First-principles data

otherwise hydrogen-terminated Si(001) 2x1 surface with rebonded SB-type steps, reaction PH3(g) → PH2* + H* (dissociative adsorption) at two neighbouring rebonded atoms at a step's foot (bare Si and bare Si), surface cell area 4.73 nm² by r²SCAN+rVV10 -> length of the new P-Si bond in the product 2.27 Å, length of the new H-Si bond in the product 1.49 Å